{"compound": "reaction Mo(N(CH3)2)2* → Mo(N(CH3)2)* + N(CH3)2* on Si-terminated hexagonal MoSi2(10-11)", "method": "optB88-vdW//rev-vdW-DF2", "remark": "the same calculation in rev-vdW-DF2 missed its lab check; only an estimate, as no saddle converged", "activation barrier from the adsorbed reactant [eV]": 0.41}
{"compound": "β-Si3N4(0001) with surface densities of 6.0 nm⁻² for NH2 and 6.0 nm⁻² for NH", "system": "band of the N-H stretch of hydrogen-bonded NH2 bonded to two Si (the lower in wavenumber of 2 such; one mode per cell) at the reacting site before the step N-MoCl4* + NH3 → N-MoCl3(NH2)* + HCl (earlier: MoCl5 binds at N-H and loses Cl as HCl; one surface proton had also moved), slab model with a cell area of 1.5 nm²", "method": "r2SCAN+rVV10", "remark": "such values missed their lab check in r2SCAN+rVV10", "harmonic wavenumber [cm-1]": 2914, "harmonic wavenumber with D in place of H [cm-1]": 2130}
{"compound": "the gas-phase ligand exchange PtF6 + AlH3 → PtHF5 + AlH2F", "method": "ωB97X-D3(BJ)", "Al-F distance (new bond in the second product) [Å]": 1.66, "Al-F Mayer bond order (new bond in the second product)": 1.08, "Hirshfeld charge on the Al in the second product [e]": 0.61}
{"compound": "reaction CoH(PF3)4(g) + 2 Al(CH3)2Cl(g) → CoAl(s) + Al(CH3)Cl2(g) + 4 PF3(g) + 2 CH3(g) + CH4(g)", "method": "rev-vdW-DF2", "remark": "this method missed its lab check, putting depositions too far uphill", "electronic reaction energy [eV]": 3.98, "reaction free energy with each gas at 1 bar (200 °C) [eV]": 0.24, "reaction free energy with each gas at 1 bar (300 °C) [eV]": -0.46, "reaction free energy with each gas at 1 bar (400 °C) [eV]": -1.15}
{"compound": "bare wurtzite ZnO(10-10)", "system": "ordered monolayer of the phosphonic acid C8H19O3P (R-PO(OH)2 → RPO3H* + H*, R = octyl, H* on a surface anion), 2.39 molecules per nm², 2 per cell", "method": "optB88-vdW on rev-vdW-DF2 geometries", "remark": "not checked against measurements; protons moved, so the layer isn't quite the equation's product", "reaction energy per molecule (from the uncoated surface and the gas, negative if favourable) [eV]": -4.10}
{"compound": "diamond cubic Si", "space_group": "Fd-3m, cubic", "system": "(Ga_Si + Va_Si) complex, charge -1, spin 1, about C3v symmetry, nucleus: Si with 4 Si at 2.36 to 2.37 Å, 3.98 Å from the atom with the most spin, mean of 3 alike", "method": "PBEsol on HSE06 geometries", "net spin on the atom (in its Voronoi cell) [electrons]": 0.025}
{"compound": "adsorbed Si atom on Y-terminated YSi(010) (CrB type)", "system": "lowest-energy termination, no surface reconstruction", "method": "r2SCAN + transition-state theory with r2SCAN vibrations", "remark": "this method missed its lab check on pure metals' adatoms; this ideal face wouldn't be stable in equilibrium", "log10 of the defect's own diffusion coefficient in cm²/s at 300 °C (across [001])": -23.7}
{"compound": "diamond-cubic Ge", "system": "(Va_Ge + F_i) complex, at the measured lattice, charge -2, spin 1/2, about C1 symmetry, nucleus: F with 1 Ge at 1.80 Å, part of the defect, 2.6 Å from the atom with the most spin", "method": "HSE06 hybrid DFT", "remark": "probably depends on the cell's size; sensitive to the k-mesh", "net spin on the atom (in its Voronoi cell) [electrons]": 0.024, "net p spin on the atom (in its PAW sphere) [electrons]": 0.010}
{"compound": "thermally driven ALD of Al3Sc on Al3Sc(111) (Al/Sc termination) with Sc(Me-amd)3 in the first half-reaction and Al(CH3)3 in the second", "system": "doses: 10 Pa for 2 s then 100 Pa for 10 s, with 5 s purges, Me-amd: N,N'-dimethylacetamidinate", "method": "a mean-field microkinetic model on rev-vdW-DF2 (worse than guessing on published processes)", "remark": "this model missed its lab check; the precursor already loosens a ligand as it lands; the model has no sink for the precursor's carbon, so any that stays limits growth; no growth of Al3Sc, with solid ScN favoured; that may be false, as this functional puts deposition too far uphill; not yet steady", "net Al growth per cycle (100 °C) [atoms/nm²]": 0.00, "net Sc growth per cycle (100 °C) [atoms/nm²]": 0.00, "net Al growth per cycle (200 °C) [atoms/nm²]": 0.00, "net Sc growth per cycle (200 °C) [atoms/nm²]": 0.00}
{"compound": "gas-phase reaction PhMe → cyclo[C(CH2)CHCHCHCHCH] + H", "method": "r2SCAN-D4//PBE0-D3(BJ)", "reaction enthalpy at 298 K [kJ/mol]": 352.0}
{"compound": "[Cu(C2H3O2)(OH)(H2O)3](aq)", "system": "square pyramidal, doublet, ligand bound by 1 carboxyl O; ligand, in any protonation state: acetate", "method": "B3LYP-D4/C-PCM with 12 explicit outer waters", "mean bond length from Cu to the ligand's carboxyl O [Å]": 2.010, "mean bond length from Cu to hydroxide [Å]": 1.945, "mean bond length from Cu to water [Å]": 2.138, "number of hydrogen bonds donated to the outer waters": 5, "number of hydrogen bonds accepted from the outer waters": 6}
{"compound": "OH adsorbed on Ir(111) precovered with 1.9 (MeCp) per nm²", "system": "1.61 nm² cell", "method": "rev-vdW-DF2", "remark": "this method missed its lab check on clean surfaces", "formation energy (against H2O(g) and H2(g)) [eV]": 0.11}
{"compound": "wurtzite AlN with 41.7% Sc on the cation sublattice", "system": "(0001) growth plane, -1% biaxial strain, disorder represented by a single quasi-random Al28Sc20N48 supercell", "method": "r2SCAN+rVV10", "remark": "not checked against measurements", "lattice constant a [Å]": 3.275, "lattice constant c [Å]": 5.054}
{"compound": "Hf0.5Zr0.5O2 (polar orthorhombic, Pca2_1) co-doped with Al on 12.5% and Si on 6.25% of cation sites, with charge-compensating vacancies on 3.12% of the O sublattice", "system": "stress-free, one Hf13Zr13Al4Si2O62 SQS, monodomain, 1 = long axis, 3 = polarization direction with fluorite as the nonpolar reference", "method": "r2SCAN meta-GGA", "remark": "not checked against measurements; the polar phase is strongly distorted; uncertain, as one strain is very soft", "piezoelectric constant d31 [pm/V]": -8.3, "piezoelectric constant d32 [pm/V]": 0.4, "piezoelectric constant d15 [pm/V]": -44.5, "piezoelectric constant d24 [pm/V]": 27.5}
{"compound": "the gas-phase dissociation MoCl5(SH)⁻ → MoCl5⁻ + SH", "method": "ωB97M-V//ωB97X-D3(BJ)", "remark": "not checked against measurements; far from the other functionals", "dissociation energy at 0 K [eV]": 0.88}
{"compound": "bare, unpassivated (100) TiN", "system": "Mo atom (bonded to 6 F, and to N of the surface) of intact adsorbed MoF6, coverage 0.86 × 10¹⁴ cm⁻²", "method": "PBEsol ΔSCF on r2SCAN+rVV10 geometries", "remark": "not checked against measurements; less sure for a transition metal in a compound", "core-level Mo 3d5/2 binding-energy shift (relative to Mo bonded to 6 F in gaseous MoF6, after adding the adsorbate-free surface's work function) [eV]": -9.93}
{"compound": "ZnO:Al (P63mc, [Al] = 2.6×10²¹ cm⁻³, 6.25% of Zn sites)", "system": "periodic dopants in the neutral charge state, lattice vectors of the r2SCAN-relaxed undoped host, spin-orbit effects omitted", "method": "LAK on r2SCAN geometries", "remark": "the same calculation in HSE06 missed its lab check", "computed change in the band gap on doping (between the host-like band edges) [eV]": -0.066}
{"compound": "Si2 W1", "system": "ledge along [3-31] on the (110)-oriented surface, C11b structure, unreconstructed, one layer high, from the vicinal (2 1 -3) surface with terraces 3.4 Å wide", "method": "DFT (PBEsol)", "remark": "the same calculation in r2SCAN+rVV10 missed its lab check", "step formation energy per period [meV]": 1364, "step formation energy per length [meV/Å]": 173.9}
{"compound": "ordered Hf0.5Zr0.5O2", "space_group": "P21, monoclinic", "system": "Ta_Zr defect, ordered alloy, chemical potentials referenced to the elemental phases", "method": "rev-vdW-DF2 with HSE06 band edges", "remark": "not checked against measurements", "formation energy with Fermi level in mid gap [eV]": 1.54, "most stable charge with Fermi level in mid gap [e]": 1}
{"compound": "coincidence interface of Ir(111) with Ti-terminated TiN(111)", "system": "coincidence-site match of 16:13 surface cells, θ = 13.9°, TiN strain 0.8%, 0.8%", "method": "r2SCAN+rVV10", "remark": "not checked against measurements; an idealized interface", "work of cleaving inside the Ir, leaving its interfacial layer attached [J/m²]": 4.50}
{"compound": "gaseous ClO", "system": "name: chlorine monoxide", "method": "PBE0-D3(BJ)//ωB97X-D3(BJ)", "adiabatic ionization energy [eV]": 10.79}
{"compound": "α-PbO2-type TiO2 co-doped with 2 In on Ti sites and 2 Cl on O sites in 8 formula units", "system": "most favorable arrangement found, no external stress", "method": "DFT-LDA", "remark": "the same calculation in r2SCAN+rVV10 missed its lab check; the α-PbO2-type cell is partly reconstructed; these methods wrongly put other TiO2 phases below rutile; the α-PbO2-type cell's phonons weren't tested", "energy relative to the rutile phase [meV per formula unit]": 30.4}
{"compound": "BI* dissociation to B* and I* on the Cu(111) surface", "method": "r2SCAN+rVV10//rev-vdW-DF2", "remark": "the same calculation in rev-vdW-DF2 missed its lab check", "activation barrier from the adsorbed reactant [eV]": 0.51}
{"compound": "HCl on the (101) face of low-cristobalite SiO2 bearing 4.9 single silanol groups per nm²", "system": "adsorbed without dissociation, 0.61/nm²", "method": "RPBE-D3//r2SCAN+rVV10", "remark": "the same calculation in r2SCAN+rVV10 missed its lab check", "adsorption energy (negative if bound) [eV]": -0.33}
{"compound": "H_i in a-In-Ga-O (In:Ga = 1:1)", "system": "180-atom model no. 8", "method": "HISS + transition-state theory with r2SCAN prefactors", "remark": "a learned potential made the glass; the activation energy is too high, to judge by measurements; the highest saddle's energy is only estimated", "log10 of the defect's diffusivity in cm²/s (charge +1, at 100 °C)": -23.7, "log10 of the defect's diffusivity in cm²/s (charge +1, at 200 °C)": -18.8, "log10 of the defect's diffusivity in cm²/s (charge +1, at 300 °C)": -15.6, "log10 of the defect's diffusivity in cm²/s (charge +1, at 400 °C)": -13.3}
{"compound": "amorphous In-Zn-O with In:Zn = 1:3", "system": "O atom (neighbours Zn at 1.93 Å (which has 4 O), Zn at 1.98 Å (4 O), Zn at 2.05 Å (4 O), In at 2.22 Å (6 O); 2.14 Å from the defect) at an O vacancy (charge +2; the missing O was bonded to 3 In and 1 Zn; nearest metals Zn at 1.7 Å, In at 2.6 Å, In at 2.7 Å, In at 2.8 Å and Zn at 3.2 Å)", "method": "LAK ΔSCF on r2SCAN geometries", "remark": "not checked against measurements; a learned potential made the glass; includes a lasting rearrangement of the glass; without the cell's charged background, about 0.2 eV higher per unit of positive charge", "core-level O 1s binding-energy shift (relative to its element's mean in the defect-free film) [eV]": 0.09}
{"compound": "pristine Mo(110)", "system": "Si atom (bonded to 3 Cl and Si; one of 2 alike) of intact adsorbed Si2Cl6, coverage 0.89 × 10¹⁴ cm⁻²", "method": "RPBE ΔSCF on r2SCAN+rVV10 geometries", "remark": "its lab check passed, but had no case like this; at best metastable, as a reacted form is lower", "core-level Si 2p3/2 binding energy (from the Fermi level, calibrated to one measured line) [eV]": 102.35}
{"compound": "vapor-phase elimination of atomic O from ClNO to give NCl", "method": "ωB97M-V//ωB97X-D3(BJ)", "remark": "not checked against measurements", "bond dissociation energy at 0 K [eV]": 5.27}
{"compound": "Pd", "space_group": "Fm-3m, cubic", "system": "ISF lying in the (111) plane, biaxially stretched by 2% in the plane", "method": "RPBE on r2SCAN geometries", "remark": "not checked against measurements", "fault energy [mJ/m²]": 140}
{"compound": "wurtzite AlN", "space_group": "P63mc", "system": "Mg on Al's site next to O on N's site, charge 0", "method": "r2SCAN meta-GGA", "Bader charge of Al (mean over 3 atoms 2.4 Å from the defect's centre) [e]": 2.41, "Bader charge of N (mean over 2 atoms 2.5 Å from the defect's centre) [e]": -2.37, "Bader charge of N (one atom 2.6 Å from the defect's centre) [e]": -2.37, "Bader charge of N (one atom 2.9 Å from the defect's centre) [e]": -2.40, "Bader charge of N (mean over 2 atoms 3.2 Å from the defect's centre) [e]": -2.40, "Bader charge of Al (one atom 3.3 Å from the defect's centre) [e]": 2.40}
{"compound": "reconstruction of the F-bearing fluorinated (-111) facet of m-HfO2, with 2.3 O removed per nm² and 2 F put in place of each", "system": "in-plane supercell area: 1.31 nm2", "method": "r2SCAN+rVV10", "remark": "a rebuilt layer, which a real surface needn't reach; from a provisional projection", "mean F-Hf ICOHP (added F bonded to 2 Hf) [eV]": -4.10, "mean F-Hf bond order ICOBI (added F bonded to 2 Hf)": 0.42}
{"compound": "amorphous InGaZnO4", "system": "H atom (neighbours Zn at 1.67 Å (which has 3 O), Zn at 1.68 Å (3 O); nearest O at 2.61 and 2.72 Å) at interstitial H (charge -1; as H on metal; nearest metals Zn at 1.7 Å, Zn at 1.7 Å, In at 2.6 Å, Ga at 3.3 Å and Zn at 3.3 Å)", "method": "LAK on r2SCAN geometries", "remark": "such values missed their lab check, which had only other elements; a learned potential made the glass; usually not the lowest form at this charge", "quadrupole coupling C_Q of ²H [MHz]": 0.071, "field-gradient asymmetry η": 0.23}